Simulation summary

One impact of a neutral 25 eV Kr atom on bare Si(100) p(2x2) slab with tilted dimers (incident along the normal, on a line that passes 1.79 Å from Si at the top and 0.84 Å from Si 1.4 Å below the top, slab at 0 K) was studied in RPBE on r2SCAN geometries (remark: not checked against measurements; not converged with the k-mesh; one trajectory, not a mean), where its lasting change in total energy on going from the undisturbed target and free incident particle to the relaxed target plus any departed particles at rest equals 2.04 eV.